Pt3In5Al (space group P3m1), neutral Al vacancy defect (VAl), 36-atom supercell
functional: PBE
D(E) averaged from about 0.4 eV below to about 0.4 eV above EF: 0.395 states/eV per atom

TiN, neutral Ti vacancy defect (VTi), 32-atom supercell
functional: TPSS
D(E) averaged from about 0.4 eV below to about 0.4 eV above EF: 0.406 states/eV per atom

SiC (space group P21)
functional: PBEsol
D(E) averaged from about 0.4 eV below to about 0.4 eV above EF: 0.163 states/eV per atom

ordered Hf0.25Zr0.75N (space group Pmmm), Bi substitutional on Zr (BiZr) (site 1 of 2), Bi doping level: 8.33%
functional: PBE
D(E) averaged from about 0.4 eV below to about 0.4 eV above EF: 0.313 states/eV per atom

CdB4Sn (space group Pmmm), neutral Sn-on-Cd antisite defect (SnCd), 24-atom supercell
functional: PBEsol
D(E) averaged from about 0.4 eV below to about 0.4 eV above EF: 0.271 states/eV per atom

B1 TaC
functional: PBE
remark: doubtful
D(E) averaged from about 0.4 eV below to about 0.4 eV above EF: 0.301 states/eV per atom

Ta2VC3 (space group I4/mmm), Sc substituting for Ta, 10% Sc
functional: r²SCAN
D(E) averaged from about 0.4 eV below to about 0.4 eV above EF: 0.378 states/eV per atom

TaWS2Se2 (space group P3m1), neutral W vacancy, 24-atom cell
functional: r2SCAN+rVV10
D(E) averaged from about 0.4 eV below to about 0.4 eV above EF: 0.607 states/eV per atom

NbWSe3Te (space group P3m1), Br substitutional on Se (BrSe) (site 3 of 3), on 1 of 12 sublattice sites
functional: PBE+D3(BJ)
remark: doubtful: the average over energy may be far from the value at the Fermi level itself, and can even change the other way
D(E) averaged from about 0.4 eV below to about 0.4 eV above EF: 0.538 states/eV per atom

CdO (space group Fm-3m)
functional: PBEsol
D(E) averaged from about 0.4 eV below to about 0.4 eV above EF: 0.303 states/eV per atom
shear modulus (VRH average): 48.70 GPa
Hill Young's modulus EH: 131.5 GPa
C11: 213.9 GPa
C12: 112.0 GPa
C44: 47.27 GPa

Zr2NbMoN4 (space group Pmm2), Pb substitutional on Nb (PbNb), on 1 of 4 sublattice sites
functional: LDA
D(E) averaged from about 0.4 eV below to about 0.4 eV above EF: 0.351 states/eV per atom

Ta2WSi6 (space group C222)
functional: LAK
D(E) averaged from about 0.4 eV below to about 0.4 eV above EF: 0.248 states/eV per atom

CoNi3Si4 (space group Pm)
functional: PBEsol
D(E) averaged from about 0.4 eV below to about 0.4 eV above EF: 0.292 states/eV per atom

TiMoS4 (space group P-6m2), neutral Mo-on-S antisite (next to 3 Mo), 24-atom cell
functional: rev-vdW-DF2
D(E) averaged from about 0.4 eV below to about 0.4 eV above EF: 0.515 states/eV per atom

L12 YIn3, neutral In-on-Y antisite defect (InY), 32-atom supercell
functional: AM05
remark: doubtful
D(E) averaged from about 0.4 eV below to about 0.4 eV above EF: 0.416 states/eV per atom

ordered Sn0.25Si0.25Ge0.5 (space group R3m), neutral Ge self-interstitial (Ge_i), 28-atom supercell
functional: PW91
D(E) averaged from about 0.4 eV below to about 0.4 eV above EF: 0.150 states/eV per atom

ordered W0.5Mo0.5 (space group C2/m), neutral Mo vacancy defect (VMo) (next to 4 Mo and 4 W), 24-atom supercell
functional: PBEsol
D(E) averaged from about 0.4 eV below to about 0.4 eV above EF: 0.581 states/eV per atom

Si3C (space group P-4m2), neutral C vacancy defect (VC), 32-atom supercell
functional: r²SCAN
D(E) averaged from about 0.4 eV below to about 0.4 eV above EF: 0.204 states/eV per atom

NiSe2 (space group Pa-3), S substitutional on Se (SSe), on 1 of 16 sublattice sites
functional: r²SCAN
D(E) averaged from about 0.4 eV below to about 0.4 eV above EF: 0.592 states/eV per atom

Ta6AuAg (space group Pm-3), Pd substitutional on Ag (PdAg), on 1 of 4 sublattice sites
functional: PBEsol
remark: doubtful
D(E) averaged from about 0.4 eV below to about 0.4 eV above EF: 1.061 states/eV per atom

Au5Sn (space group R32), Al substituting for Sn, 1 in 4
functional: LDA
D(E) averaged from about 0.4 eV below to about 0.4 eV above EF: 0.301 states/eV per atom

Li2AgIn (space group F-43m), neutral Li vacancy defect (VLi) (next to 4 In and 4 Li), 32-atom supercell
functional: PBEsol
D(E) averaged from about 0.4 eV below to about 0.4 eV above EF: 0.336 states/eV per atom

TiTaAlC (space group P-3m1), Nb substitutional on Ti (NbTi), Nb doping level: 25%
functional: LAK
D(E) averaged from about 0.4 eV below to about 0.4 eV above EF: 0.292 states/eV per atom

MoIr (space group R-3m)
functional: PBE
D(E) averaged from about 0.4 eV below to about 0.4 eV above EF: 0.814 states/eV per atom